First-principles data

Compound	Symmetry	Method	Magnetic moment [μB/atom]
monoclinic C₁₄H₁₂O₃N₄	P2₁	r2SCAN+D4	0.00